{"compound": "libethenite-type Co₂PO₅H", "method": "r²SCAN+U", "elastic constant (C11) [GPa]": 103, "elastic constant (C12) [GPa]": 64.8, "elastic constant (C13) [GPa]": 70.0, "elastic constant (C22) [GPa]": 197, "elastic constant (C23) [GPa]": 77.3, "elastic constant (C33) [GPa]": 173}
{"compound": "W₂Y₅O₁₂", "space_group": "C2/m, #12", "method": "r²SCAN+U", "elastic constant (C44) [GPa]": 61.2, "elastic constant (C55) [GPa]": 84.1, "elastic constant (C66) [GPa]": 62.9, "elastic constant (C15) [GPa]": -3.4, "elastic constant (C25) [GPa]": 3.9, "elastic constant (C35) [GPa]": -4.6}